{"formula": "a (10-13) grain boundary in Ru with C in hole 1", "xc": "PET-MAD (a learned potential)", "average segregation energy per defect [eV]": -0.98, "volume expansion per unit boundary area [Å]": 0.264}
{"formula": "co-doped Σ3(112) W grain boundary in a 3-fold cell, with interstice 1 occupied by F, interstice 3 by P and the tight-site W atom replaced by S", "xc": "r²SCAN", "average segregation energy per defect [eV]": -0.71, "volume expansion per unit boundary area [Å]": 0.983}
{"formula": "Σ11(113) boundary in Co with one N interstitial (site 1) per 2-fold supercell", "xc": "r²SCAN", "average segregation energy per defect [eV]": -0.66, "grain boundary energy (GBE) [J m-2]": 0.0400, "volume expansion per unit boundary area [Å]": 0.222, "resistance-area product [fΩ m²]": 0.667}
{"formula": "a Σ19(331) grain boundary in Cu, second form, with O in hole 2", "xc": "r²SCAN", "average segregation energy per defect [eV]": -0.94, "grain boundary energy (GBE) [J m-2]": 0.58, "volume expansion per unit boundary area [Å]": 0.599, "resistance-area product [fΩ m²]": 0.678}
{"formula": "Σ11(113) molybdenum grain boundary co-doped with oxygen and sulfur at interstitial positions 1 and 3 respectively and with the host atom removed from its largest-volume site", "xc": "r²SCAN", "average segregation energy per defect [eV]": -2.04, "volume expansion per unit boundary area [Å]": 1.70}
{"formula": "a Σ3(111) grain boundary in Mo with S in hole 1 and S in hole 3", "xc": "HSE06 (our DFT code, on a learned potential's structure, coarse mesh)", "average segregation energy per defect [eV]": -2.49}
{"formula": "Σ11(113) boundary in Cu with one C interstitial (site 1) per 3-fold supercell", "xc": "PET-MAD (a learned potential)", "average segregation energy per defect [eV]": -0.69, "volume expansion per unit boundary area [Å]": 0.216}
{"formula": "W Σ3(112) with substitutional P at the expanded GB site", "xc": "r2SCAN (our DFT code, on a learned potential's structure, mesh ang: 24)", "average segregation energy per defect [eV]": -0.96}
{"formula": "(11-24) grain boundary in Ru with interstitial O at site 2", "xc": "r2SCAN (VASP, on a learned potential's structure, cutoff ev: 450, mesh ang: 32, semicore: True)", "average segregation energy per defect [eV]": -1.36}
{"formula": "Σ11(113) grain boundary in Rh with substitutional P at the loose site", "xc": "LDA (VASP, on a learned potential's structure, grain ang: 15, mesh ang: 48, relaxed ang: 9)", "average segregation energy per defect [eV]": -0.76}
{"formula": "(10-12) grain boundary in Ru with interstitial S at site 2", "xc": "r²SCAN", "average segregation energy per defect [eV]": -1.74, "grain boundary energy (GBE) [J m-2]": -0.62, "volume expansion per unit boundary area [Å]": 0.768, "resistance-area product [fΩ m²]": 0.83}
{"formula": "Σ5(310) grain boundary in copper with oxygen occupying interstice 1 and sulfur replacing the host atom at the spacious site", "xc": "r2SCAN (our DFT code, on a learned potential's structure, mesh ang: 32)", "average segregation energy per defect [eV]": -1.25, "grain boundary energy (GBE) [J m-2]": -1.03}
{"formula": "Cu Σ5(100) twist boundary with V_Cu at the loose site", "xc": "PET-MAD (a learned potential)", "average segregation energy per defect [eV]": -0.714, "grain boundary energy (GBE) [J m-2]": 1.057, "volume expansion per unit boundary area [Å]": 0.429}
{"formula": "Σ11(113) rhodium grain boundary containing an interstitial hydrogen impurity at site 1", "xc": "LDA (Quantum ESPRESSO, on a learned potential's structure, mesh ang: 32)", "average segregation energy per defect [eV]": -0.21, "grain boundary energy (GBE) [J m-2]": 0.3}
{"formula": "(11-23) ruthenium grain boundary (form 2) with both the spacious and the compressed lattice site vacant", "xc": "PET-MAD (a learned potential)", "average segregation energy per defect [eV]": -1.09, "grain boundary energy (GBE) [J m-2]": 3.16, "volume expansion per unit boundary area [Å]": 0.640}
{"formula": "W Σ9(114) GB + Si_i (site 1) + C_i (site 3)", "xc": "r2SCAN (VASP, on a learned potential's structure, cutoff ev: 450, mesh ang: 32, semicore: True)", "average segregation energy per defect [eV]": -1.58, "grain boundary energy (GBE) [J m-2]": 0.26}
{"formula": "Σ = 19 (331) grain boundary in Ir with P inserted into cavity 1", "xc": "r2SCAN (VASP, on a learned potential's structure, cutoff ev: 450, mesh ang: 32)", "average segregation energy per defect [eV]": -2.35, "grain boundary energy (GBE) [J m-2]": -0.89}
{"formula": "a Σ3 twist (110) grain boundary in Cu, second form, with S in hole 3 and its tight atom taken out", "xc": "r²SCAN", "average segregation energy per defect [eV]": -0.91, "grain boundary energy (GBE) [J m-2]": 0.46, "volume expansion per unit boundary area [Å]": 0.847, "resistance-area product [fΩ m²]": 0.609}
{"formula": "Σ13(320) CSL boundary in W whose spacious atomic site and crowded atomic site are both vacant", "xc": "r2SCAN (our DFT code, on a learned potential's structure, mesh ang: 32)", "average segregation energy per defect [eV]": -1.89, "grain boundary energy (GBE) [J m-2]": 3.977}
{"formula": "W Σ3(112) with substitutional Si at the expanded GB site", "xc": "r2SCAN (our DFT code, on a learned potential's structure, mesh ang: 24, spin orbit: True)", "average segregation energy per defect [eV]": -0.32}
{"formula": "ruthenium (10-13) grain boundary interstitially co-doped with carbon (sites 1 and 3) and oxygen (site 2)", "xc": "r²SCAN", "average segregation energy per defect [eV]": -0.83, "grain boundary energy (GBE) [J m-2]": -0.99, "volume expansion per unit boundary area [Å]": 0.913, "resistance-area product [fΩ m²]": 1.028}
{"formula": "a Σ3(111) grain boundary in Ir with S for its roomy atom, in a 3-fold cell", "xc": "r²SCAN", "average segregation energy per defect [eV]": -0.42, "volume expansion per unit boundary area [Å]": 0.800}
{"formula": "Σ = 13 (320) CSL boundary in molybdenum (second configuration) containing an impurity atom of carbon in interstice 1", "xc": "r²SCAN", "average segregation energy per defect [eV]": -2.30, "volume expansion per unit boundary area [Å]": 0.378}
{"formula": "Mo Σ3(111) grain boundary with a vacancy at the loose site (2-fold supercell)", "xc": "r2SCAN (our DFT code, on a learned potential's structure, mesh ang: 32)", "average segregation energy per defect [eV]": -2.34, "grain boundary energy (GBE) [J m-2]": 2.426}
{"formula": "a Σ3(112) grain boundary in W with O in hole 1", "xc": "r2SCAN (our DFT code, on a learned potential's structure, grain ang: 18, mesh ang: 48, relaxed ang: 10)", "average segregation energy per defect [eV]": -1.50}
{"formula": "Rh Σ3(111) GB + S (interstitial, site 1)", "xc": "LDA (VASP, on a learned potential's structure, mesh ang: 32)", "average segregation energy per defect [eV]": -0.35}
{"formula": "a Σ11(113) grain boundary in Cu with C in hole 1 and C for its roomy atom and P for its tight atom, in a 3-fold cell", "xc": "r2SCAN (VASP, on a learned potential's structure, cutoff ev: 450, mesh ang: 32)", "average segregation energy per defect [eV]": -0.58}
{"formula": "a Σ13(134) grain boundary in Rh with O in hole 2", "xc": "r²SCAN", "average segregation energy per defect [eV]": -1.35, "volume expansion per unit boundary area [Å]": 0.535}
{"formula": "Σ27(115) grain boundary in Rh with B at interstitial site 1", "xc": "r2SCAN (our DFT code, on a learned potential's structure, mesh ang: 32)", "average segregation energy per defect [eV]": -1.12, "grain boundary energy (GBE) [J m-2]": 0.48}
{"formula": "Σ11(113) boundary in Ir with one N interstitial (site 1) per 2-fold supercell", "xc": "LDA (VASP, on a learned potential's structure, spin orbit: True)", "average segregation energy per defect [eV]": 0.19, "grain boundary energy (GBE) [J m-2]": 0.73}
{"formula": "second configuration of the Ir Σ27(115) GB with substitutional H at the compressed site", "xc": "HSE06 (our DFT code, on a learned potential's structure, mesh ang: 24)", "average segregation energy per defect [eV]": -0.52, "grain boundary energy (GBE) [J m-2]": 1.66}
{"formula": "W Σ3(111) GB + H (interstitial, site 1)", "xc": "PET-MAD (a learned potential)", "average segregation energy per defect [eV]": -0.96, "grain boundary energy (GBE) [J m-2]": 1.47, "volume expansion per unit boundary area [Å]": 0.406}